Simulation summary

r²SCAN gives Sb-site Ge in TiCu₂Sb [P4/mmm, No. 123] (on 1 of 8 sublattice sites) a density of electronic states g(E) within roughly 0.4 eV on either side of the Fermi level of 0.453 states/eV per atom.